DFT results

We ran HSEsol on a (11-20) film of Y2CF2 (about 7 Å thick (on the ordered crystal's own axes), with Sc for the outermost Y) and found that its calculated band gap is 2.49 eV.